At the r²SCAN level, Zn2SnS4 in I-42m shows a magnetic moment per atom of 0.0 μB/atom. According to r2SCAN with HSE06 band edges, Sb on top of Ge(111) (remark: this method failed a lab check: a barrier's change between two contacts on one III–V crystal; this method failed a lab check: a barrier's change between two nitrides or other such compounds on Si or Ge) has an electron injection barrier of 0.384 eV and a hole injection barrier of 0.269 eV. According to r2SCAN+rVV10, P-3m1 Pr2O2S(0001) on Fm-3m LiCl(100), fit 2 has a work per unit area to separate the interface into two free surfaces of 0.837 J/m2, a smallest cross-interface atomic separation of 1.86 Å and an interface dipole (ID) of -0.965 eV. According to r²SCAN, the (101) surface of GaPO4 in C2221 (remark: perhaps lowered by a distortion) has a specific surface energy of 0.9 J/m2. According to r2SCAN+rVV10, Ge3N4(10-10) with a monoclinic HfO2(111) overlayer has a work per unit area to separate the interface into two free surfaces of 1.57 J/m2, a smallest cross-interface atomic separation of 1.75 Å and an interface dipole (ID) of -0.430 eV. According to r2SCAN+rVV10, a bilayer with CaFI on top of ZrS2 has an interlayer binding energy of 11.3 meV Å⁻², a van der Waals gap of 3.56 Å and an interfacial dipole shift of -0.119 eV. At the r2SCAN+rVV10 level, Fm-3m Co2FeSi(110) on Pm-3m CuAu3(110) shows a work per unit area to separate the interface into two free surfaces of 3.05 J/m2, a smallest cross-interface atomic separation of 2.62 Å and a contact potential Vc of -0.204 eV. At the r²SCAN level, Ta3HfC4 in Pm-3m shows a mass density of 14.02 g/cc, an energy relative to competing phases of 11 meV/atom, a cohesive energy of 8.39 eV/atom and an electronic DOS g(EF) of 0.27 per eV per atom. According to r²SCAN, L10 AuAg(1 0 0) in P4/mmm has a workfunction of 4.7 eV. At the r2SCAN+rVV10 level, Ru(0001)/Ta2O5(111) shows an interlayer distance at the interface of 1.91 Å. According to r2SCAN+rVV10, Si(100) with a Sc2Si2O7(110) overlayer, fit 2 has a smallest cross-interface atomic separation of 1.77 Å and an interface dipole (ID) of -0.862 eV. At the r2SCAN+rVV10 level, Al4C3(0001) with a ThSe(100) overlayer (remark: this method failed a lab check: work of separation) shows a work per unit area to separate the interface into two free surfaces of 0.837 J/m2. According to r2SCAN+rVV10, Cd2GeAs4(100) with a TiSi(001) overlayer has a smallest cross-interface atomic separation of 2.40 Å and an interface dipole (ID) of -0.589 eV. At the r2SCAN+rVV10 with HSE06 band edges level, Pcca BiGaO3(100) on P21/c TaON(100), fit 2 shows a valence-band edge of BiGaO3 above that of TaON of -0.468 eV and a conduction-band edge of BiGaO3 above that of TaON of -0.604 eV. At the r2SCAN+rVV10 with HSE06 band edges level, Ta(110) on KCl(001) (rock salt structure) shows an electron injection barrier of 1.77 eV. At the r2SCAN+rVV10 level, SrS(100) with a ScPt(110) overlayer shows a smallest cross-interface atomic separation of 2.74 Å and an interface dipole (ID) of 1.36 eV. At the r2SCAN with HSE06 band edges level, the a-HfO2/TiTl interface (remark: a learned potential made the glass; doubtful) shows a hole injection barrier of 4.15 eV. According to r2SCAN+rVV10, Th3N4(0001) with a TiO2(110) (P4_2/mnm) overlayer has a work per unit area to separate the interface into two free surfaces of 1.74 J/m2, a smallest cross-interface atomic separation of 1.82 Å and an interface dipole (ID) of 1.09 eV. At the r2SCAN+rVV10 level, Pbcn W2C(101) on P42/nmc ZrO2(101) shows a smallest cross-interface atomic separation of 1.97 Å and an interface dipole (ID) of 0.247 eV. At the r2SCAN+rVV10 with HSE06 band edges level, MoO3(100) with a RuAl(110) overlayer (remark: this method failed a lab check: a barrier's change between two metals on one substrate) shows an electron injection barrier of 0.204 eV and a hole injection barrier of 3.00 eV. At the HSE06+SOC level, an In0.25Ga0.75As0.8125Sb0.1875/Al0.0625Ga0.9375As0.6875Sb0.3125 heterostructure, strained to GaAs (001) shows a conduction-band edge of Al0.0625Ga0.9375As0.6875Sb0.3125 above that of In0.25Ga0.75As0.8125Sb0.1875 of 0.318 eV, a valence-band edge of In0.25Ga0.75As0.8125Sb0.1875 above that of Al0.0625Ga0.9375As0.6875Sb0.3125 of -0.0707 eV, a calculated band gap Eg of In0.25Ga0.75As0.8125Sb0.1875 of 0.731 eV and a calculated band gap Eg of Al0.0625Ga0.9375As0.6875Sb0.3125 of 0.979 eV. According to r2SCAN+rVV10, Cu5La4Sb8 in P4mm has a magnetic moment per atom of 0.0 μB/atom. At the r2SCAN+rVV10 with HSE06 band edges level, a film of Lu2Si2O7(110) on Sc2Si2O7(110) shows a valence-band edge of Lu2Si2O7 above that of Sc2Si2O7 of 0.0198 eV and a conduction-band edge of Lu2Si2O7 above that of Sc2Si2O7 of 0.358 eV. According to r2SCAN+rVV10, Ccce AuSn4(001) on P21/c As2Se3(010) has a smallest cross-interface atomic separation of 2.82 Å and an interface dipole (ID) of -0.251 eV. According to r2SCAN+rVV10, SiO2(110) (I-42d) with a LuPd(110) overlayer has a smallest cross-interface atomic separation of 2.02 Å. According to r²SCAN, RuNi3Si2 in Pmc2_1 has a formation energy from the elements of -0.5 eV/atom. According to r2SCAN+rVV10, Y3Ge4(001) with a Pt(110) overlayer has a work per unit area to separate the interface into two free surfaces of 4.75 J/m2, a smallest cross-interface atomic separation of 2.40 Å and a contact potential Vc of 2.46 eV. According to r2SCAN+rVV10 with HSE06 band edges, InAs(110) with a LaRu2(110) overlayer (remark: this method failed a lab check: a barrier's change between two metals on one substrate) has an electron injection barrier of -0.312 eV and a hole injection barrier of 0.603 eV. At the r2SCAN+rVV10 with HSE06 band edges level, a film of Ca4Bi2O(001) on Bi2Al4O9(100), fit 2 shows a valence-band edge of Ca4Bi2O above that of Bi2Al4O9 of 3.54 eV and a conduction-band edge of Ca4Bi2O above that of Bi2Al4O9 of 0.601 eV. At the r2SCAN+rVV10 level, BaO2H2(001) with a Bi2Te2Se(0001) overlayer shows a work per unit area to separate the interface into two free surfaces of 0.245 J/m2, a smallest cross-interface atomic separation of 3.21 Å and an interface dipole (ID) of 0.291 eV. According to r2SCAN+rVV10, LiCoO2(0001) with a LaRh2(111) overlayer has a smallest cross-interface atomic separation of 2.53 Å and an interface dipole (ID) of 1.07 eV. According to r2SCAN+rVV10 with HSE06 band edges, a film of hexagonal BN(0001) on hexagonal Si3N4(10-10) has a valence-band edge of BN above that of Si3N4 of -0.604 eV and a conduction-band edge of BN above that of Si3N4 of -0.877 eV.